{"formula": "atomistic model 2 of the all-amorphous SiO₂-on-InGaZnO₄ stack", "case": "O atom (bonded to 2 Ga at 1.92 to 2.06 Å, 1 Zn at 1.98 Å and 1 In at 2.22 Å; 5.9 Å into the amorphous InGaZnO4 from the interface) in a stack", "xc": "PBEsol ΔSCF on HSE06 geometries", "remark": "atoms' shifts narrowly missed their lab check; one small model of the interface", "O 1s XPS peak shift towards higher binding energy from the average position inside the amorphous InGaZnO₄ [eV]": 0.32, "ΔE_B(O 1s, initial state) relative to the amorphous InGaZnO₄ interior mean [eV]": 0.39, "ΔBE(O 1s) from final-state screening (vs. a-InGaZnO₄ interior average) [eV]": -0.07}
{"formula": "InGaZnO₄ with an amorphous structure", "case": "O atom (neighbours Zn at 1.91 Å (which has 4 O), Zn at 1.96 Å (5 O), Zn at 1.99 Å (5 O), Zn at 2.07 Å (4 O)), no defects, quench #6", "xc": "r²SCAN ΔSCF", "remark": "not checked against measurements; a learned potential made the glass", "oxygen 1s core-level binding energy minus its mean value in the film without defects [eV]": 0.05}
{"formula": "amorphous In-Ga oxide (In:Ga = 2:1)", "case": "O atom (of a hydroxyl; neighbours Ga at 1.98 Å (which has 5 O), Ga at 2.10 Å (5 O), In at 2.14 Å (6 O); H at 1.005 Å; 1.01 Å from the defect) at interstitial H (charge +1; as a hydroxyl; nearest metals Ga at 2.5 Å, Ga at 2.6 Å, In at 2.7 Å, In at 2.8 Å and In at 2.9 Å)", "xc": "r²SCAN ΔSCF", "remark": "a learned potential made the glass; without the cell's charged background, about 0.2 eV higher per unit of positive charge", "oxygen 1s core-level binding energy minus its mean value in the film without defects [eV]": 1.52}
{"formula": "amorphous In2O3", "case": "O atom (neighbours In at 2.05 Å (which has 5 O), In at 2.09 Å (5 O), In at 2.17 Å (5 O); 2.78 Å from the defect) at an O vacancy (charge +2; the missing O was bonded to 4 In; nearest metals In at 2.1 Å, In at 2.2 Å, In at 2.9 Å, In at 3.0 Å and In at 3.9 Å)", "xc": "LAK ΔSCF on r²SCAN geometries", "remark": "not checked against measurements; a learned potential made the glass; without the cell's charged background, about 0.2 eV higher per unit of positive charge", "oxygen 1s core-level binding energy minus its mean value in the film without defects [eV]": 0.53}
{"formula": "quartz (silica)", "sg": "#154", "case": "vacancy–Zr complex (V_Si–Zr_Si), charge 0, atom: O with 1 Si at 1.60 Å and 1 Zr at 2.07 Å, 1.7 Å from the defect", "xc": "r²SCAN ΔSCF", "remark": "such values missed their lab check", "ΔE_B(O 1s) relative to the perfect crystal [eV]": -1.97, "O 1s initial-state CLS vs. defect-free bulk [eV]": -1.26, "final-state contribution to the O 1s core-level shift relative to the perfect crystal [eV]": -0.71}
{"formula": "monoclinic hafnia", "case": "Si-for-Hf substitution, charge 0, atom: O with 1 Si at 1.64 Å and 2 Hf at 2.07 to 2.17 Å, 1.6 Å from the defect", "xc": "r²SCAN ΔSCF", "remark": "such values missed their lab check", "O 1s XPS chemical shift vs. the equivalent site in the defect-free crystal [eV]": 1.07, "O 1s core-level binding energy shift relative to the average over O sites in the perfect crystal [eV]": 0.83, "initial-state term of ΔE_B(O 1s) (defective minus perfect crystal, same site) [eV]": 0.59, "screening contribution to the O 1s binding-energy shift with respect to the corresponding site in the pristine crystal [eV]": 0.48}
{"formula": "HfSiO₄ on (001) silicon", "case": "O atom (bonded to 2 Si at 1.64 to 1.65 Å with an angle of 141°; 4.1 Å from the defect's centre; 0.1 Å into the Si from the interface) at a Si dangling bond (backed by three Si) (charge 0; spin moment 1 μB; 0.7 Å into the Si from the interface) in a stack", "xc": "HSE06 ΔSCF", "remark": "atoms' shifts narrowly missed their lab check; one small model of the interface; the mean of any spin-split line", "defect-induced shift in the O 1s binding energy of the same atom [eV]": 0.01}
{"formula": "bilayer of a-Al₂O₃ on top of a-InGaZn₄O₇", "case": "O atom (bonded to 1 H at 0.97 Å and 2 Al at 1.83 to 1.91 Å; bonded to the added H; 2.6 Å into the amorphous Al2O3 from the interface) at an O vacancy with added 2 H (charge +2; 1.2 Å into the amorphous Al2O3 from the interface) in a stack", "xc": "r²SCAN ΔSCF on HSE06 geometries", "remark": "atoms' shifts narrowly missed their lab check; one small model of the interface; includes a wider rearrangement of the stack; includes this model's interface dipole", "O 1s binding energy shift relative to the average inside the defect-free amorphous InGaZn₄O₇ [eV]": 2.55}
{"formula": "SiO2 on the polar faces of 4H-SiC (model 2)", "case": "O atom (bonded to 2 Si at 1.60 to 1.64 Å with an angle of 129°; 0.8 Å into the amorphous SiO2 from the interface at the Si face (0001) of 4H-SiC) in a stack", "xc": "HSE06 ΔSCF", "remark": "atoms' shifts narrowly missed their lab check; one small model of the interface", "O 1s XPS peak shift towards higher binding energy from the average position inside the amorphous SiO₂ [eV]": -0.82}
{"formula": "(0001)-oriented α-Al₂O₃ with its surface hydroxylated to 15.3 bridging OH per nm²", "case": "O atom (in Cl2HHfO; bonded to H and Hf; accepting an H bond from O) of the adsorbed product of the step O-HfCl3* + H2O → O-HfCl2(OH)* + HCl (earlier: HfCl4 binds at O-H and loses Cl as HCl), adsorbate coverage of 0.73 per nm²", "xc": "PBEsol ΔSCF on r²SCAN+rVV10 geometries", "remark": "not checked against measurements; the product may have lower forms", "E_B(O 1s) − E_B(O 1s of O bonded to 2 H in gas-phase H₂O) [eV]": -4.07}